First-principles data

1. transition state in the aqueous cleavage of the Ge-Si bond of Ge(SiH3)3-SiH3 (a cluster model of SiGe) by HF with H3O⁺, 3 further explicit waters, etchant at 1 mol/L, its parts already together, direct path with no adduct; at this point: Ge-F forms, Ge-Si breaks and 3 H transfers: B3LYP-D4/C-PCM Ge-Si bond distance (bond to the leaving group) 2.648 Å, absolute value of the imaginary frequency 1301 cm⁻¹, r(Ge–F, forming) 2.860 Å, forming bond–leaving group bond angle 156 °
2. α-Al2O3 (space group R-3c), vacancy of O next to a vacancy of O, net spin 0 μB at charge +2 and 1 μB at charge +1: DFT-r2SCAN (remark: such energies were too low in their lab check) vertical emission energy for radiative electron capture at charge state +2 3.14 eV, vertical defect-to-conduction-band transition energy, initial charge +1 5.36 eV, vertical emission energy for recombination of a valence band hole with the defect in charge state +1 1.79 eV, vertical optical transition energy for hole ionization at q = +2 4.01 eV
3. Al8SbAs7 (space group F-43m, cubic), potassium at an interstitial site, alloy with an ordered atomic arrangement: DD-RSH-CAM nearest-neighbour K–Al distance, charge state +1 2.74 Å
4. HfO2 on Si(001), O atom (bonded to 3 Hf at 2.06 to 2.14 Å; 1.9 Å from the defect's centre; 6.9 Å into the amorphous HfO2 from the interface) at an O vacancy (charge +2; 6.6 Å into the amorphous HfO2 from the interface) in a stack: HSE06 ΔSCF (remark: atoms' shifts narrowly missed their lab check; one small model of the interface; not converged with the cell's size) change in the same atom's O 1s binding energy on introducing the defect 0.81 eV
5. HfZrO4 (space group Cmmm), Sr on Zr's site: DFT-HSE06 nearest-neighbour Sr–O distance, charge state +1 2.24 Å, Sr displacement from the ideal lattice site, charge state +1 0.45 Å, nearest-neighbour Sr–O distance, charge state -2 2.30 Å, Sr displacement from the ideal lattice site, charge state -2 0.00 Å
6. a shorted capacitor of wurtzite Al0.67Sc0.33N (0001) between Mo(110) electrodes, 8 cation planes thick, ordered alloy with zigzag chains of the rarer cation, bcc Mo strained to fit the film, abrupt single-domain model, with Pt in place of the metal of the electrode's first plane at its top interface, polarized away from the top interface: RPBE on r2SCAN+rVV10 geometries (remark: not checked against measurements; an electrode reconstructed) out-of-plane electric field Ez inside the film (negative if antiparallel to P) -2.8 MV/cm
7. dissociation step cyclo[CH2CHCHCHCHCH]_ads → C6H6_ads + H_ads on the Rh(100) slab: r2SCAN+rVV10//rev-vdW-DF2 (remark: not checked against measurements) reaction energy with each species adsorbed separately -0.93 eV
8. body-centered cubic elemental tantalum, yttrium at a substitutional site: RPBE (remark: the same calculation in PBEsol missed its lab check) diagonal component of the isotropic elastic dipole tensor, P11 = P22 = P33 (positive for lattice expansion) 10.4 eV
9. half-monolayer (2×1) phase of O in triply coordinated sites on Mo(110), C atom (in C2H6N; bonded to 3 H and N; C-N 1.46 Å) of reacted Ta(NMe2)5 (split into C8H24N4Ta (on Mo and O) and C2H6N (on Mo)), θ = 0.89 nm⁻²: PBEsol ΔSCF on r2SCAN+rVV10 geometries (remark: not checked against measurements; other products may be lower) C 1s BE shift (adsorbate-free surface WF added, ref. C bonded to 3 H and N in PDMAT gas) -0.25 eV
10. gas-phase protolysis Pt(CH3O)(CH3)2Cp + CH3OH → Pt(CH3O)2(CH3)Cp + CH4: PW6B95-D3(BJ)//ωB97X-D3(BJ) (remark: the same calculation in ωB97M-V missed its lab check on transition metals' reaction enthalpies) ΔHr(T = 298 K) 26.8 kJ/mol
11. monoclinic hafnium(IV) oxide (space group P21/c, monoclinic), complex formed by a substitutional nitrogen impurity at the oxygen site and a substitutional scandium impurity at the hafnium site, charge +1, spin 1/2, on the O site with 3 Hf at a mean 2.08 Å, about C1 symmetry, nucleus: Hf with 7 O at 2.07 to 2.26 Å, 3.1 Å from the atom with the most spin: r2SCAN on HSE06 geometries (remark: the isotropic part lacks core polarization) ¹⁷⁷Hf Fermi contact hyperfine interaction 19.4 MHz, axial part (A∥ − A_iso)/2 of the ¹⁷⁷Hf hyperfine tensor 1.46 MHz
12. single Sb adatom at an A step (with a square microfacet) of Pt(111): transition-state theory on PBEsol (remark: the same calculation in r2SCAN+rVV10 missed its lab check on barriers) rate constant k(25 °C) per path for terrace hops 6e+07 s⁻¹, rate constant k(100 °C) per path for terrace hops 5.1e+08 s⁻¹, rate constant k(250 °C) per path for terrace hops 5.7e+09 s⁻¹, rate constant k(400 °C) per path for terrace hops 2.2e+10 s⁻¹
13. non-crystalline In2O3, In atom (bonded to 5 O and 1 H; to 6 O without the defect; 2.04 Å from the defect) at interstitial H (charge -1; as H on metal; nearest metals In at 1.9 Å, In at 2.0 Å, In at 2.8 Å, In at 3.0 Å and In at 3.3 Å): DFT-r2SCAN (remark: such values missed their lab check, which had only other elements; a learned potential made the glass; usually not the lowest form at this charge) ¹¹⁵In nuclear quadrupole coupling constant (C_Q) -212 MHz, asymmetry parameter η of the electric field gradient tensor 0.83
14. aqueous Si-O scission with the H3PO4/H3O⁺ pair as the etchant (Si(OSiH3)F2-OSiH3 cluster for SiO2), associative route in 1 M pre-associated etchant with 3 extra explicit solvent waters: LC-ωPBE-D3(BJ)/SMD//B3LYP-D4 (remark: this method missed its lab check) Gibbs free energy barrier at 25 °C (largest rise from the reactants or any preceding minimum) 70.7 kJ/mol, log10 of the pseudo-first-order Eyring rate constant per bond in s⁻¹ at 25 °C and 1 mol/L preassociated etchant 0.4
15. Ni(Me-amd)2 adsorbed on Al/Ni-terminated NiAl(110) precovered with 11.0 H per nm², 1.64 nm² cell, Me-amd: N,N'-dimethylacetamidinate: rev-vdW-DF2 (remark: this method missed its lab check on clean surfaces) binding energy to the surface (negative if bound) -3.33 eV, change in adsorption energy relative to the clean surface (positive = weaker binding) 0.00 eV
16. amorphous Ga-Zn oxide (Ga:Zn = 2:1), Ga atom (bonded to 4 O at 1.81 to 1.87 Å) (the higher in coupling of 2 such), defect-free, quenched sample 7: HSE06 on r2SCAN geometries (remark: such values missed their lab check; a learned potential made the glass) ⁷¹Ga C_Q 12.9 MHz
17. bare Ru(0001), band of the C-H stretch of CH3 bonded to N (the higher in wavenumber of 2 such; 2 modes per cell) at the reacting site before the step NMe2* → MeN=CH2* + H* (earlier: NMe2 is adsorbed alone), 1.0 nm² cell: r2SCAN+rVV10 (remark: such values missed their lab check in r2SCAN+rVV10) ν̃_harm of the band's lowest-wavenumber component 2978 cm⁻¹, ω_harm (highest mode of the band) 2983 cm⁻¹
18. Langmuir–Hinshelwood step TiF* + H* → Ti* + HF* on the Si/Ti-terminated (0001) face of Ti5Si3: harmonic transition-state theory on optB88-vdW//rev-vdW-DF2 (remark: the same calculation in rev-vdW-DF2 missed its lab check on barriers; the program warned about an electronic state) log10 k_fwd (s⁻¹ per site, unit coverages) at 200 °C -20.1, log10 k_fwd (s⁻¹ per site, unit coverages) at 300 °C -14.0, log10 k_fwd (s⁻¹ per site, unit coverages) at 400 °C -9.8, log10 of the reverse reaction rate per site in s⁻¹ at unit coverages and 300 °C 13.1
19. β-Ga2O3(010) slab with a fluorinated surface holding 11.6 F per nm², ligand transfer F* + TiCl4 → Cl* + TiFCl3, which hands Cl to a top Ga atom (originally bonded to 3 F and 2 O; already with 1 Cl in place of as many F), simulation cell with a 1.37 nm² cross-section parallel to the surface: r2SCAN+rVV10 (remark: not checked against measurements; the surface is metastable, as it has a lower form) energy of the most strongly bound state found relative to the separated reactants -2.03 eV
20. amorphous Ga-Zn oxide (Ga:Zn = 1:5), Zn atom (bonded to 4 O; 3.38 Å from the defect) at interstitial H (charge -1; as a hydroxyl; nearest metals Zn at 2.3 Å, Zn at 2.5 Å, Zn at 2.8 Å, Zn at 3.0 Å and Zn at 3.4 Å): DFT-r2SCAN (remark: not checked against measurements; a learned potential made the glass; metals trap two of the electrons, and in HSE06 such forms are almost never as stable as charge +1; includes a lasting rearrangement of the glass; without the cell's charged background, about 0.2 eV higher per unit of positive charge; with the core hole its sign may differ) initial-state zinc 1s core-electron binding energy minus its mean value in the film without defects 0.04 eV, change in the atom's initial-state Zn 1s binding energy on introducing the defect 0.08 eV
21. monoclinic zirconium(IV) oxide (space group P21/c, monoclinic), substitutional titanium impurity at the zirconium site, total magnetic moment 0 μB for q = 0 and 1 μB for q = -1: HISS (remark: the host also self-traps holes; such barriers missed their lab check, and real ones can be far lower) classical thermal barrier for hole capture from the 1D configuration-coordinate model, starting charge state -1 2.24 eV, Marcus barrier for hole capture in charge state -1 1.61 eV
22. acetic acid adsorbed on α-cristobalite SiO2(101) with 4.9 Si-H per nm², coverage 0.61 × 10¹⁴ cm⁻², molecular state: RPBE-D3//r2SCAN+rVV10 (remark: not checked against measurements; at best metastable, as a reacted form is lower in r2SCAN+rVV10) ΔE_ads (negative means binding) -0.33 eV
23. 4H-carborundum, complex formed by a substitutional germanium impurity at the silicon site and a carbon-site vacancy, 4H polytype, charge -2, on the C site with 4 Si at 1.89 Å and the Si site with 4 C at 1.89 to 1.90 Å, atom: Ge with 3 C at 2.00 to 2.04 Å and 1 Si at 2.55 Å, part of the defect: DFT-r2SCAN ground-state Bader charge of Ge 0.74 e
24. gaseous ZnCl2(OMe2), name: dichloro(dimethyl ether)zinc: CCSD(T)//ωB97X-D3(BJ) (remark: not checked against measurements) VIE 10.84 eV, adiabatic ionization energy 10.14 eV, AEA (anion consists of loosely bound fragments) 0.48 eV, anion vertical detachment energy (anion consists of loosely bound fragments) 2.56 eV
25. Si(100)-(2×1), with one H on each dimer atom, reaction Si-H* + Al(NMe2)3 → Si-Al(NMe2)2* + HNMe2 (ligand exchange on a hydrogen-ended surface), 1.18 nm² cell: r2SCAN+rVV10 TS bond length of the new H-N bond 1.28 Å, TS bond length of the new Al-Si bond 3.51 Å, TS bond length of the scissile Si-H bond 1.89 Å, TS bond length of the scissile Al-N bond 1.86 Å, lower bound for the imaginary frequency ν‡ at the saddle point 877 cm⁻¹
26. O-vacancy complex with 2 N in place of 2 neighboring O, near the interface between amorphous HfO2 and the amorphous SiO2 beneath it, at a depth of 0.3 Å in amorphous HfO2 from interface 1: DFT-r2SCAN (remark: one site in one model; includes a wider rearrangement of the stack; the same calculation in HSE06 missed its lab check) thermodynamic charge-state transition energy (0/-2) measured from the valence band top of amorphous HfO2 3.81 eV
27. WC (space group P-6m2), free-standing 1.86 nm diameter [2-1-10] nanowire, 76 atoms per repeat, as W38C38: DFT-r2SCAN (remark: magnetic here, unlike the bulk, perhaps spuriously) mean change in bond length after relaxation, relative to the as-cut structure -1.3 %, max. NW cross-sectional width (nucleus to nucleus) 17.5 Å
28. amorphous indium-zinc oxide (2:1 In:Zn), O atom (bonded to 3 In and 1 Zn; 2.22 Å from the defect) at interstitial H (charge -1; as a hydroxyl; nearest metals Zn at 2.2 Å, In at 2.3 Å, In at 2.4 Å, In at 2.6 Å and Zn at 2.7 Å): LAK on r2SCAN geometries (remark: such values missed their lab check; a learned potential made the glass; it may ionize in a larger cell; metals trap two of the electrons, and in HSE06 such forms are almost never as stable as charge +1; includes a lasting rearrangement of the glass) C_Q(¹⁷O) 3.87 MHz
29. a Si dangling bond (backed by two C and one O) near the interface of SiO2 on 3C-SiC(001), 0.8 Å into the 3C-SiC from interface 2, total charge 0, reaction: Si• + H2 → Si-H + H: LC-ωPBE (remark: one path at one site in one model; the same calculation in HSE06 missed its lab check) initial-state energy on the reaction path, measured from the bare neutral dangling bond and isolated H2 0.05 eV, transition-state energy relative to the isolated neutral dangling bond and gas-phase H2 1.30 eV, EFS relative to neutral DB + H2(g) 1.09 eV, reaction energy referenced to isolated reactants, with the products fully separated 1.06 eV
30. a parallel bilayer of GaS in AbbA BccB stacking, under a vertical pressure of 8 GPa, sites lettered from the bottom, anions in capitals: r2SCAN+rVV10 (remark: not checked against measurements) VBM relative to the vacuum level above (at 0.10 of the way from Γ to K) -5.753 eV, layer-projected weight of the valence band maximum (VBM) on layer 1 from the bottom 50 %, layer-projected weight of the valence band maximum (VBM) on layer 2 from the bottom 50 %, conduction band edge at M with respect to the vacuum level above the slab -3.865 eV, fraction of the CBM probability density in layer 1 from the bottom 43 %, fraction of the CBM probability density in layer 2 from the bottom 57 %
31. reaction Al(CH3CH(CH2)CH3)(acac)* → Al(acac)* + CH3CH(CH2)CH3* on Al/Cu-terminated θ-CuAl2(101), acac: acetylacetonate: r2SCAN+rVV10//rev-vdW-DF2 (remark: this method puts whole depositions too far uphill) reaction energy with each species adsorbed separately 0.55 eV
32. Se-doped BAs (F-43m, 5.7×10²⁰ cm⁻³, 1.56% of As sites substituted), periodically repeated neutral dopants, lattice constants fixed at the undoped r2SCAN values, no SOC: DFT-r2SCAN (remark: not checked against measurements) number of conduction-band electrons per donor 1